## diantimony triselenide, isolated sheet, biaxially strained in plane by +1%
DFT-PBEsol results
ionisation energy: 5.2 eV